According to r2SCAN, a (001) slab of vanadium boride (V$_{2}$B) (#140) has a workfunction of 5.20 eV.
According to r2SCAN, barium niobium oxide (Ba$_{5}$Nb$_{3}$O$_{13}$) (#176) has a crystallographic density D$_{x}$ of 4.81 g cm⁻³, an energy relative to the most stable decomposition products of 70 meV atom⁻¹ and a cohesive energy (E$_{coh}$) of 6.20 eV atom⁻¹.
At the r2SCAN level, AlB2-type TaB2 (P6/mmm) shows a hyperbolic window width ΔE of 0.00 eV, a chroma of 1, a color coordinate L* of 86, an a* (+ red, − green) of 1, a CIE 1976 colour parameter b* of 0.0 and a middle principal plasma frequency normalised by the highest of 0.96.
At the strained cells' stresses (r2SCAN+rVV10) level, chalcopyrite ZnGeP$_{2}$ (#122) shows a longitudinal elastic stiffness given to AMSET of 161 GPa.
At the r2SCAN level, barium scandium oxide (Ba$_{2}$Sc$_{2}$O$_{5}$) (#55) shows a shear modulus of 54 GPa and a Young modulus of 138 GPa.
According to HSE06, LiSbO3 (R3c) has a calculated E$_{gap}$ of 3.88 eV.
According to r2SCAN, α-MgSO$_{4}$ has a crystallographic density D$_{x}$ of 3.02 g cm⁻³, an energy relative to the most stable decomposition products of -79 meV atom⁻¹ and a cohesive energy (E$_{coh}$) of 4.79 eV atom⁻¹. Measurements on it find a density of 2.93 g/cm³. Measurements on MgSO4 (phase not stated) find a cohesive energy of 2708.1 kJ/mol (enthalpy of atomisation at 298 K).
According to HSE06, Ag2HgGeSe4 (Pmn21) has a formation enthalpy of -0.31 eV atom⁻¹.
According to r2SCAN, sodium tantalum oxide (NaTa$_{3}$O$_{8}$) (#14) has a magnetic moment of 0.00 μB/atom.
According to PBEsol, chalcopyrite CdSnSb$_{2}$ has a magnetic moment of 0.00 μB/atom.
According to r2SCAN, the (310) surface of ThNiSn (F-43m) (no spin) has a surface energy γ of 1.47 J/m².
At the r2SCAN+rVV10 level, cadmium aluminum bismuth telluride (CdAlBiTe) (#160) shows a crystallographic density D$_{x}$ of 5.80 g cm⁻³, a cohesive energy (E$_{coh}$) of 2.58 eV atom⁻¹ and a Fermi-level density of states of 0.193 per eV per atom.
At the r2SCAN+rVV10 level, HgAlSbTe (R3m) shows a phonon thermal conductivity κ$_{ph}$ in the direction where it is highest, from the Boltzmann equation with r2SCAN at 300 K of 1.98 W/(m·K).
According to r2SCAN, lutetium selenide (LuSe$_{2}$) (#12) has an a-axis lattice thermal conductivity at 300 K (r2SCAN, phonon BTE) of 1.71 W/(m·K), a phonon thermal conductivity along b at 300 K from r²SCAN Boltzmann transport calculations of 5.59 W/(m·K), a κ$_{L}$ along c at 300 K (r2SCAN-BTE) of 5.14 W/(m·K), a phonon mean free path at 50% cumulative lattice thermal conductivity at 300 K (BTE, r2SCAN) of 26.6 nm, a κ$_{L}$ (avg., isotopically pure, 300 K, r2SCAN-BTE) of 4.20 W/(m·K) and a four-phonon scattering fraction for heat-carrying modes at 300 K from the Boltzmann transport equation with r2SCAN of 13.0 %.
According to r2SCAN, from the Fermi surface, the Y-In-Sn compound Y$_{2}$InSn$_{3}$ (#65) has a ⟨ω$_{p}$⟩ of 5.08 eV.
According to r2SCAN, a (100) slab of lutetium titanium oxide (Lu$_{2}$TiO$_{5}$) (#63) has a surface energy γ of 0.86 J/m².
According to G0W0 from r2SCAN, hafnium gallium germanide (HfGaGe) (#63) has a G0W0 electron lifetime at 2 eV of 13.3 fs, an electron inelastic mean free path λ at 2 eV in the G0W0 approximation of 7.4 nm, an electron inelastic mean free path λ at 5 eV in the G0W0 approximation of 1.3 nm, a G0W0 hole lifetime at 2 eV of 8.5 fs and a hole λ$_{inel}$ (2 eV, G₀W₀) of 4.4 nm.
At the r2SCAN level, the (112) surface of Fe7Ga (I4/mmm) shows a workfunction of 4.14 eV.
According to r2SCAN, CrB-type NbB has an electrical resistivity due to phonon scattering at 300 K in the direction of highest conductivity (r²SCAN plus any spin-orbit coupling correction) of 8.37 μΩ·cm.
At the r2SCAN+rVV10 level, the (01-2) surface of P4O7S (P-1) shows a surface energy γ of 0.15 J/m².
At the r2SCAN level, the (10-12) surface of Gd2Ru3Al (P63/mmc) shows a surface energy γ of 1.68 J/m².
According to r2SCAN+U, CrTiN2 (R-3m) has a maximum local magnetic moment of 2.33 Bohr magnetons, a magnetization of 0.63 T, a modulus of the electron spin polarization P(E$_{F}$) of 85 % and a magnetic energy difference ΔE = E$_{other}$ − E$_{FM}$ (lowest-energy other order) of 94 meV per magnetic atom.
According to r2SCAN with the coupling to phonons, Ti$_{2}$InN MAX phase has an electronic specific heat coefficient γ calculated with r2SCAN of 7.31 mJ/(mol K²).
At the r2SCAN level, 2H-BaCoO3 (P63/mmc) shows a formation enthalpy of -2.05 eV atom⁻¹.
According to AMSET without the carriers' screening of phonons (r2SCAN's bands fitted to HSE06's, with spin-orbit coupling), Na$_{2}$GeSe$_{3}$ (#14) has an AMSET hole drift mobility at T = 600 K of 3 cm2/V·s, a (S²σ)_max for hole doping (AMSET, T = 600 K) of 1.2 μW/(cm K²), an AMSET-predicted Seebeck coefficient α at n$_{h}$ = 10¹⁹ cm⁻³ and T = 600 K of 360 uV/K, a p-type zT_max at 600 K for an assumed κ$_{lat}$ of 0.07, an AMSET hole mobility along the second-best axis at 600 K of 2 cm2/V·s and a Fröhlich scattering rate for holes in the pristine material at 600 K of 519.3 per ps.
At the r2SCANh level, rubidium praseodymium oxide (RbPrO$_{2}$) (#166) shows a formation enthalpy of -2.76 eV atom⁻¹.
At the r2SCAN level, the Sm-Mg-Tl compound SmMgTl (#189) (remark: 4f levels left out) shows a calculated E$_{gap}$ of 0.00 eV.
According to r2SCAN, titanium aluminum nitride (Ti$_{3}$AlN) (#221) has a B$_{0}$ of 174 GPa.
According to r2SCAN, the (311) surface of Hf2Mn (Fd-3m) has a surface energy γ of 2.04 J/m².
According to a thermal average over PBEsol's bands (fitted to HSE06's), BeTe (F-43m) (carriers: electrons) has an electron conductivity mass m*$_{c}$ from the HSE06 band structure of 0.371 mₑ.
At the AMSET without the carriers' screening of phonons (r2SCAN's bands fitted to HSE06's, with spin-orbit coupling) level, AgGaGeS$_{4}$ (#82) shows an AMSET hole drift mobility at T = 600 K of 2 cm2/V·s, a (S²σ)_max for hole doping (AMSET, T = 600 K) of 6.6 μW/(cm K²), an AMSET-predicted Seebeck coefficient α at n$_{h}$ = 10¹⁹ cm⁻³ and T = 600 K of 587 uV/K, a p-type zT_max at 600 K for an assumed κ$_{lat}$ of 0.34, an AMSET hole mobility along the second-best axis at 600 K of 2 cm2/V·s and a Fröhlich scattering rate for holes in the pristine material at 600 K of 418.4 per ps.
At the G0W0 with the Bethe-Salpeter equation (from r2SCAN) level, Sb2O(SO4)(TeO3) (P-1) shows a G0W0-BSE energy of the first direct exciton of 4.92 eV and a calculated excitonic binding energy entering the optical bandgap of 0.85 eV.